First-principles data

* tetragonal GeHfTe [P4/nmm, no. 129]: DFT-r2SCAN EFG V_zz (Hf) 4.38 ×10²¹ V/m², EFG asymmetry parameter η at the Hf site 0.00, magnitude of the Hf quadrupole coupling constant 357 MHz, highest nuclear quadrupole resonance frequency of hafnium 76.5 MHz, EFG V_zz (Ge) -16.7 ×10²¹ V/m², EFG asymmetry parameter η at the Ge site 0.00